DFT results

Compound, System, Method, Remark, Result
the reaction CF3C(O)2CC(CF3)O* → CC(CF3)O* + CF3C(O)O* on Rh(100), -, r2SCAN+rVV10//rev-vdW-DF2, not checked against measurements, reaction energy (each species adsorbed separately) -0.51 eV
"amorphous SiOC (9 at.% C, no H, modeled as Si42C10O64)", "reaction Si-O + CH3OH → Si-OCH3 + H-O of one molecule with one Si-O bond, one site chosen for a low-lying TS, d(Si–O) = 1.67 Å, ∠Si–O–Si = 133°, 4 O on the attacked Si, 2 Si on the leaving O", r2SCAN+rVV10, this method missed its lab check on reaction energies; the glass is a bond-switching model, "reaction energy (from the free gas and the empty glass, negative if favourable) -1.73 eV"